Simulation summary

We ran HSE06 on LiBaIrF6 (space group F-43m) and found that its absolute Raman efficiency of the dominant line above 50 cm⁻¹ at the HSE06 level is 30.7 10⁻⁹ per cm and steradian, its sum of HSE06 scattering efficiencies of all Raman peaks above 50 cm⁻¹ excluding longitudinal optical phonons is 99.1 10⁻⁹ per cm and steradian, its HSE06 area fraction of the strongest peak in the Raman spectrum is 31 % and its highest Γ-point phonon frequency without LO–TO splitting (HSE06) is 588 cm-1.

When ZnLa2BaS5 (space group I4/mcm) is calculated with HSE06, the absolute Raman efficiency of the dominant line above 50 cm⁻¹ at the HSE06 level is 93.9 10⁻⁹ per cm and steradian, the sum of HSE06 scattering efficiencies of all Raman peaks above 50 cm⁻¹ excluding longitudinal optical phonons is 468.2 10⁻⁹ per cm and steradian, the HSE06 area fraction of the strongest peak in the Raman spectrum is 20 % and the highest Γ-point phonon frequency without LO–TO splitting (HSE06) is 374 cm-1.

We ran HSE06+D3 on InSbS3 (space group P2_1/m) and found that its absolute Raman efficiency of the dominant line above 50 cm⁻¹ at the HSE06 level is 4029.0 10⁻⁹ per cm and steradian, its sum of HSE06 scattering efficiencies of all Raman peaks above 50 cm⁻¹ excluding longitudinal optical phonons is 23006.3 10⁻⁹ per cm and steradian, its HSE06 area fraction of the strongest peak in the Raman spectrum is 18 % and its highest Γ-point phonon frequency without LO–TO splitting (HSE06) is 345 cm-1.

We ran HSE06 on Al6O19P4 (space group C2) and found that its absolute Raman efficiency of the dominant line above 50 cm⁻¹ at the HSE06 level is 8.2 10⁻⁹ per cm and steradian, its sum of HSE06 scattering efficiencies of all Raman peaks above 50 cm⁻¹ excluding longitudinal optical phonons is 66.7 10⁻⁹ per cm and steradian, its HSE06 area fraction of the strongest peak in the Raman spectrum is 12 % and its highest Γ-point phonon frequency without LO–TO splitting (HSE06) is 1261 cm-1.